DFT results

DFT (PBE) gives a neutral vacant In site (4-fold site) in In2AlNSb2 (P3m1) (cell size N_atoms = 24) a density of electronic states g(E) within roughly 0.4 eV on either side of the Fermi level of 0.297 states/eV per atom.
DFT (PBEsol) gives a 2D form of SnSSe (C2/m) (N = 2 layers) an EA of 5.33 eV.
r²SCAN0+D4 gives In2GaAl2P5(11-20) surface (R3m) (d_slab = 8.0 Å) an IP of 6.42 eV.
DFT (PBE) gives Mg7CdZn2S6Se4 (P1) (remark: doubtful: it includes the strain energy of another functional's geometry) a mixing energy relative to Cd4ZnS3Se2 and Mg4ZnS3Se2 in the Imm2 structure of -0.538 meV/atom.